Computed values

tetragonal lutetium cobalt iridium germanide (LuCoIrGe2) (space group I-4m2, no. 119) by LDA (remark: doubtful: it includes the strain energy of another functional's geometry) -> heat of formation -0.65 eV per atom
tetragonal Hf$_{5}$Ta$_{2}$ (space group I4/mmm, tetragonal) by HISS -> theoretical bandgap energy 0.00 eV
trigonal Cd$_{2}$MgSTe$_{2}$ (space group P3m1, trigonal) by HSE06 -> cell length a 7.675 Å, unit-cell edge length b 4.432 Å, c lattice constant 10.95 Å, D$_{calc}$ 4.785 g/cc, average nearest-neighbor distance 2.680 Å, average bond length from S to its 4 closest atoms 2.602 Å
hcp Al (space group P63/mmc), +2.4% shear strain between [1-100] and [0001] by r2SCAN -> density of states within about 0.2 eV of the Fermi energy 0.387 states/eV per atom, avg. Fermi velocity v$_{F}$ 15.06 10⁵ m/s, energy relative to the unstrained structure 1.481 meV atom⁻¹, stress in shear 0.854 GPa
orthorhombic Ba$_{3}$Br$_{2}$Cl$_{4}$ (space group Amm2, orthorhombic) by optB88-vdW -> electron effective mass 0.56 m_e
monoclinic NbSrSbO$_{6}$ (space group Cm, monoclinic), constrained to the BaNbSbO$_{6}$ lattice by PBEsol -> lowest q = 0 optical phonon frequency ν$_{opt}$ (minus sign if imaginary) 95.03 cm⁻¹, average electronic part of the relative permittivity 3.887, long-wavelength refractive index n$_{∞}$ averaged over polarisation directions 1.971
monoclinic AlInS$_{2}$ (space group C2/c, monoclinic) by HISS -> theoretical minimum vertical band gap 1.211 eV
triclinic NbS$_{2}$IBr (space group P$\bar{1}$, triclinic) by r2SCAN+SOC (remark: doubtful: it includes the strain energy of another functional's geometry) -> heat of formation -0.99 eV per atom
rhombohedral Zn$_{4}$CdSe$_{5}$ (space group R3m, rhombohedral), -1.5% biaxial strain parallel to (0001) by Stillinger-Weber (force field) -> energy relative to the unstrained structure 4.059 meV atom⁻¹, half-trace of the in-plane stress tensor (compression negative) -1.797 GPa
NbTiSiGe3 (space group C2) by LDA -> theoretical bandgap energy 0.00 eV
cubic In$_{3}$Ca (space group Pm$\bar{3}$m, cubic) by PBEsol -> density of states within about 0.2 eV of the Fermi energy 0.459 states/eV per atom, modulus of rigidity (Hill average) 25.29 GPa, polycrystalline Young's modulus (Hill) 63.55 GPa, stiffness matrix element C11 70.95 GPa, stiffness matrix element C12 29.70 GPa, stiffness matrix element C44 28.99 GPa
tetragonal Zr$_{4}$C$_{5}$ (space group I4/m, tetragonal), constrained to the Ti$_{4}$C$_{5}$ lattice by MACE-MPA-0 (machine-learned potential) -> lowest q = 0 optical phonon frequency ν$_{opt}$ (minus sign if imaginary) -156.6 cm⁻¹